Computed values

| Formula | Symmetry | Method | Bulk modulus [GPa] |
|---|---|---|---|
| beta-Mg3As2 | P-3m1 | r²SCAN+rVV10 | 60 |
| CaSeO3 | P2_1/c | r2SCAN | 62 |
| C3H3O3N7 | P-1 | r²SCAN+rVV10 | 16 |
| intermetallic Re2Fe7 | P-3m1 | r2SCAN | 230 |